4H-SiC, biaxially strained by -1.5% in the (0001) plane by LDA -> calculated direct band gap 3.252 eV; vs measured: unstrained SiC (3C, F-43m): smallest direct gap = 5.8 eV (X5v-X1c critical point transition, assigned with band calculation, reflectivity)
W3Cu2Al4 (space group No. 21) by PBEsol -> density of electronic states g(E) within roughly 0.2 eV on either side of the Fermi level 0.750 states/eV per atom
Pt4PdNi3Si8 (space group No. 6), biaxially strained by -2.4% in the (001) plane by PBE -> calculated band gap Eg 0.0 eV
orthorhombic As by PBEsol+D3(BJ) -> density of electronic states g(E) within roughly 0.2 eV on either side of the Fermi level 0.134 states/eV per atom
B20 RuGe, biaxially strained by +2% in the (111) plane by SevenNet-0 (machine-learned potential) -> volume 15 Å3/atom
Sn2SSe3, nanosheet by PBE -> electron effective mass m* 0.31 mₑ
Ga8P3NAs4 (space group R3m), +1.5% biaxial strain in the (0001) plane by r²SCAN+D4 -> strain energy 5.366 meV per atom, direction-averaged in-plane stress σip (positive for tension) 2.799 GPa
PdNi2 (space group No. 15), +1.6% (010) biaxial strain, out-of-plane dimension fixed by PET-OMat-S (machine-learned potential) -> strain energy 8.223 meV per atom, direction-averaged in-plane stress σip (positive for tension) 6.278 GPa
Mn3SnN (space group No. 166), biaxially strained by +2.4% in the (0001) plane by HSE06 -> calculated band gap Eg 0.0 eV
HfCl4 (space group No. 13), [010], [001] shear strain component = +4.5% by PET-MAD-S 1.6+D3(BJ) (machine-learned potential) -> strain energy 2.023 meV per atom, shear stress τ 0.534 GPa
Hf4SnGeSi2O16 (space group P-4m2), +1.5% biaxial strain in the (001) plane by PBE -> calculated band gap Eg 3.5 eV
GeHf5N8 (space group I-4) by r²SCAN -> wavenumber of the lowest-lying optical phonon at the Brillouin zone centre (negative if imaginary) -46.99 1/cm
beta-Si3N4 (space group No. 176), +1.2% [1-100] uniaxial strain by PBEsol -> average transverse strain -0.328 %
InGa3S4 (space group No. 156) by PBE+D3(BJ) -> orientationally averaged effective hole mass (harmonic average) 0.369 mₑ
SiGe (space group No. 25), +3% (001) biaxial strain, out-of-plane dimension fixed by LDA (remark: doubtful: the gap is so narrow that the bands may be inverted) -> electron effective mass m* 0.26 mₑ
IrCo3Si4 (space group No. 6) by r²SCAN (remark: doubtful: it includes the strain energy of another functional's geometry) -> E_form -0.5 eV per atom